KNaAg₂C₄N₄ in #10
functional: AM05
volume per atom: 21.8 Å³/atom

LaRu2GeP in I4mm
functional: SevenNet-0 (machine-learned potential)
volume per atom: 18.6 Å³/atom

ZrTi₃N₄O₂ in #38
functional: PBEsol
remark: doubtful: it relaxed to a cell whose proportions differ from the given one's by over 8%
volume per atom: 14.8 Å³/atom

CsRb2TcO4 in I-4
functional: r2SCAN+rVV10
remark: doubtful: it relaxed to a cell whose proportions differ from the given one's by over 8%
volume per atom: 21.6 Å³/atom

TaRuRh₂ in #123
functional: r2SCAN
volume per atom: 14.5 Å³/atom

Rb2NaCdF6 in Fm-3m
functional: PET-MAD-S 1.6 (machine-learned potential)
volume per atom: 16.3 Å³/atom

MgZn₂S₃ in #156
functional: PET-MAD-S 1.6 (machine-learned potential)
volume per atom: 20.6 Å³/atom

Ra₂LaSbO₆ in #148, +0.75% axial strain in the [11-20] direction
functional: r2SCAN
volume per atom: 16.7 Å³/atom